At the r²SCAN level, Sc<sub>3</sub>Sn<sub>2</sub>Zr<sub>3</sub> in Fmmm shows an average nearest-neighbor distance around Zr (CN = 12) of 3.164 Å. At the r²SCAN level, Be8Hf3Zr in Fmmm shows an average nearest-neighbor distance around Zr (CN = 12) of 2.716 Å. According to r²SCAN, Hf2Zr2Zn2In5 in Pm has an average nearest-neighbor distance around Zr (CN = 12) of 3.077 Å and an average nearest-neighbor distance around Hf (CN = 12) of 3.068 Å.